Crystal	Space group	System	Method	Result
BaSrCa2Ti4O12	I4/mmm	ε_biax = +2% in the (001) plane	rigid-ion Morse (force field)	strain energy per atom 7.474 meV per atom; average in-plane stress (tensile positive) 4.855 GPa
SnBi2Te4	I-4m2	+1% uniaxial strain along [001], other dimensions held	PBE	strain energy per atom 0.816 meV per atom; σ_uniaxial (tensile > 0) 0.750 GPa